Within PBEsol, γ′-Ni3Ga is found to have a net magnetization of 0.18 μB/atom. Experiment gives Ni3Ga (Pm-3m) a saturation moment per atom of 0.029 μB (doped with 0.1 at.% Fe; printed per Fe atom, magnetization).